First-principles data

CaCu2Pt3 [Cmmm] was studied in DFT-PBE, where its density of states within about 0.4 eV of the Fermi level equals 0.614 states/eV per atom.